Computed values

When GaBiS (#12) (+0.5% biaxial strain in the (100) plane) is calculated with HSE06+D3, the calculated Eg (direct) is 0.801 eV, the E(ε) − E(0) is 0.171 meV/atom and the average in-plane stress (σxx + σyy)/2 (tensile > 0) is 0.269 GPa. When SrTiIrAl (#216) is calculated with hybrid DFT (HSE06), the calculated Eg (direct) is 1.408 eV, the hole eff. mass (directional harmonic avg.) is 0.492 m₀, the elastic stiffness c11 is 186.4 GPa, the elastic stiffness c12 is 87.92 GPa and the elastic stiffness c44 is -1.43 GPa.